DFT results

At the transition-state theory on HSE06-D3(BJ)//r2SCAN+rVV10 level, the etch step (*O)3SiCl + Cl2(g) → (*O)2SiCl2 + *OCl (Cl2 breaking the Si-O back bond) on a-SiO<sub>2</sub> with 4.1 surface OH sites per nm² (Si center with bond distances of 1.61, 1.63 and 1.64 Å to O and 2.01 Å to Cl before reaction, 1.64 Å bond cleaved, 1.45 nm² simulation cell) (remark: r2SCAN+rVV10 missed its lab check on barriers; a lower path may exist; one patch of a glass that a learned potential made; one site of one small amorphous model; the surface is metastable, as it has a lower form) shows a log10 of the rate of crossing the barrier in s⁻¹ (from the gas at 1 Torr, per free site, 25 °C) of -43.8, a log10 of the rate of crossing the barrier in s⁻¹ (from the gas at 1 Torr, per free site, 250 °C) of -23.9, a log10 of the rate of crossing the barrier in s⁻¹ (from the gas at 1 Torr, per free site, 600 °C) of -13.2, a log10 of the rate constant of crossing the barrier in s⁻¹ (from the adsorbed state, 25 °C) of -41.9, a log10 of the rate constant of crossing the barrier in s⁻¹ (from the adsorbed state, 250 °C) of -18.8 and a log10 of the rate constant of crossing the barrier in s⁻¹ (from the adsorbed state, 600 °C) of -6.5.

At the transition-state theory on ωB97M-V//r2SCAN+rVV10 with a CCSD(T) cluster correction level, the reaction Si-H* + GaMe3 → Si-GaMe2* + CH4 (ligand exchange on a hydrogen-ended surface) on H-terminated Si(100)-(2×1) with one H per dimer atom (periodic surface cell, 1.18 nm²) (remark: not checked against measurements) shows a log10 of the rate of crossing the barrier in s⁻¹ (from the gas at 1 Torr, per free site, 100 °C) of -11.5, a log10 of the rate of crossing the barrier in s⁻¹ (from the gas at 1 Torr, per free site, 200 °C) of -9.0, a log10 of the rate of crossing the barrier in s⁻¹ (from the gas at 1 Torr, per free site, 300 °C) of -7.3, a log10 of the rate of crossing the barrier in s⁻¹ (from the gas at 1 Torr, per free site, 400 °C) of -6.1, a log10 of the rate constant of crossing the barrier in s⁻¹ (from the adsorbed state, 100 °C) of -5.2 and a log10 of the rate constant of crossing the barrier in s⁻¹ (from the adsorbed state, 200 °C) of -1.4.